Calculated properties

α-cristobalite SiO2(101) with 4.9 single silanols per nm², reaction O-Si(OMe)3* + H2O → O-Si(OH)(OMe)2* + MeOH (co-reactant's ligand exchange; following O-H* + Si(OMe)4 → O-Si(OMe)3* + MeOH; the grafted Si is bonded to one O of the surface), 1.63 nm² cell by transition-state theory on HSE06-D3(BJ)//r2SCAN+rVV10 (remark: r2SCAN+rVV10 missed its lab check on barriers; a higher saddle may lie on the way) => log10(r/s⁻¹) per free site from the gas at 1 Torr and 100 °C -7.4, log10(r/s⁻¹) per free site from the gas at 1 Torr and 200 °C -5.9, log10(r/s⁻¹) per free site from the gas at 1 Torr and 300 °C -4.9, log10(r/s⁻¹) per free site from the gas at 1 Torr and 400 °C -4.2, log10 k for the surface reaction of the adsorbed reactant (k in s⁻¹, 100 °C) -5.9, log10 k for the surface reaction of the adsorbed reactant (k in s⁻¹, 200 °C) -2.4
bare Si(111), with adatoms and rest atoms (2×2), etch step CH3Cl(g) → CH3 (on 1 Si) + Cl (on 1 Si) (CH3Cl breaking its C-Cl bond), 1.54 nm² cell by transition-state theory on rev-vdW-DF2//r2SCAN+rVV10 (remark: not checked against measurements) => log10(rate/s⁻¹) per free site, from the gas at 1 Torr and 25 °C 0.3, log10(rate/s⁻¹) per free site, from the gas at 1 Torr and 250 °C 1.0, log10(rate/s⁻¹) per free site, from the gas at 1 Torr and 600 °C 1.6, log10 k (k in s⁻¹) at 25 °C, starting from the adsorbed state 4.6, log10 k (k in s⁻¹) at 250 °C, starting from the adsorbed state 7.5, log10 k (k in s⁻¹) at 600 °C, starting from the adsorbed state 9.1
β-Si3N4(10-10) with 4.5 NH2 and 4.5 NH per nm², etch step (*N)2SiF2 + HF(g) → (*N)SiF3 + *NH (HF breaking the Si-N back bond; once the site has reacted with 1 HF), 1.32 nm² cell by transition-state theory on HSE06-D3(BJ)//r2SCAN+rVV10 with a ωB97M-V cluster correction (remark: r2SCAN+rVV10 missed its lab check on barriers) => log10(r/s⁻¹) for barrier crossing per vacant site from the gas at 1 Torr and 250 °C -8.5, log10(r/s⁻¹) for barrier crossing per vacant site from the gas at 1 Torr and 600 °C -4.1, log₁₀ of the surface reaction rate constant k (s⁻¹) from the adsorbed state at 25 °C -20.0, log₁₀ of the surface reaction rate constant k (s⁻¹) from the adsorbed state at 250 °C -6.2, log₁₀ of the surface reaction rate constant k (s⁻¹) from the adsorbed state at 600 °C 1.1
H-covered Ge(001)-2×1, reaction Si2H6(g) + H* → Si2H5* + H2(g) (exchange with a surface group; the molecule's Si atom gives one of its own H atoms to the leaving group, and takes the surface's) at a surface Ge atom, 2.56 nm² cell by transition-state theory on rev-vdW-DF2//r2SCAN+rVV10 (remark: not checked against measurements) => log10(rate/s⁻¹) per free site from the gas at 1 Torr, 300 °C -12.0, log10(rate/s⁻¹) per free site from the gas at 1 Torr, 400 °C -9.6, log10(rate/s⁻¹) per free site from the gas at 1 Torr, 500 °C -7.9, log10 k (s⁻¹) for barrier crossing from the adsorbed state, 300 °C -3.9, log10 k (s⁻¹) for barrier crossing from the adsorbed state, 400 °C -1.3, log10 k (s⁻¹) for barrier crossing from the adsorbed state, 500 °C 0.7
clean InN(0001)-2×2 with In adatoms, reaction GeH4(g) → GeH3* + H* (dissociative adsorption; GeH3 goes to the In rest atom and H to the In adatom) at an adatom and the nearest rest atom (bare In and bare In), 1.30 nm² cell by transition-state theory on rev-vdW-DF2//r2SCAN+rVV10 (remark: r2SCAN+rVV10 missed its lab check on barriers; its electronic state is in doubt; the path was followed in a higher electronic state) => log10(rate/s⁻¹) per free site from the gas at 1 Torr, 400 °C 2.1, log10(rate/s⁻¹) per free site from the gas at 1 Torr, 550 °C 2.4, log10(rate/s⁻¹) per free site from the gas at 1 Torr, 700 °C 2.7